Formula & Symmetry & Method & Result \\
\hline
Ca$_2$Ir$_3$AlSi$_4$ & No. 115 & DFT-r2SCAN & ΔE$_f$ -0.80 eV per atom \\
Li$_3$Ce$_2$ScSe$_6$ & No. 12 & DFT-r2SCAN & electron DOS mass m$_{de}$ 1.2 m_0; conduction band effective density of states N$_c$ at room temperature 3.1e+19 cm⁻³; gap to the next-higher conduction band in the same spin channel 0.17 eV; valence-band density-of-states effective mass 36 m_0; effective DOS N$_v$ (T = 300 K) 5.5e+21 cm⁻³; ΔE to next VB (same spin) 1.33 eV \\
RbKAu$_2$S$_2$ & No. 38 & r2SCAN+rVV10 & ΔE$_f$ -0.84 eV per atom \\
Ti6NbSn & Amm2 & DFT-r2SCAN & ΔE$_f$ -0.13 eV per atom \\
Zr$_5$Ti$_5$Ge$_6$ & No. 38 & DFT-r2SCAN & imaginary part of the interband dielectric function at 0.5 eV 49; imaginary part of the interband dielectric function at 0.75 eV 32; imaginary part of the interband dielectric function at 1 eV 25; imaginary part of the interband dielectric function at 1.25 eV 20; imaginary part of the interband dielectric function at 1.5 eV 21; imaginary part of the interband dielectric function at 2 eV 25 \\
Nb$_2$CoB$_2$ & No. 71 & DFT-r2SCAN & log-log slope of magnetic moment versus volume 6.73; bulk modulus under hydrostatic loading 257 GPa \\
Li$_6$Ni$_2$O$_7$ & No. 2 & r2SCAN+U & E above hull 60 meV/atom; ρ$_{calc}$ 3.59 g/cc \\
CrAt$_3$ & No. 148 & r2SCAN+rVV10 shifted to the HSE06 gap & static index of refraction (electronic only) 2.87; high-frequency dielectric constant ε$_∞$ 8.26; n at 589 nm 3.04; double refraction at long wavelengths 0.102; Δn(589 nm) 0.310; direct absorption edge (α = 1 μm⁻¹) 1.48 eV \\